DFT results

1. Rh-substituting Cl at the [001] symmetric tilt Σ5 (310) grain boundary in CsCl-type RhAl, one impurity atom per 0.84 nm²: RPBE (remark: not checked against measurements) segregation energy at the most stable site, relative to a substitutional site in bulk RhAl (negative = favorable segregation) -1.97 eV